Calculated properties

compound	system	theory	remark	⁶⁷Zn NMR quadrupolar coupling parameter C_Q [MHz]	quadrupolar asymmetry parameter ηQ
a-InGaZnO4 model prepared by cooling at 3 K/ps	Zn atom (bonded to 4 O; 3.36 Å from the defect) at interstitial H (charge -1; as H on metal; nearest metals Zn at 1.6 Å, Zn at 1.8 Å, Ga at 3.0 Å, Zn at 3.4 Å and Zn at 3.4 Å)	DFT (r2SCAN)	such values missed their lab check; a learned potential made the glass; usually not the lowest form at this charge; includes a lasting rearrangement of the glass	24.9	0.48